Calculated properties

Crystal & Space group & Theory & Mean atomic volume [Å^3/atom] \\
\hline
NaTiAlTaO$_6$ & R3 & GGA-PBEsol & 11.5 \\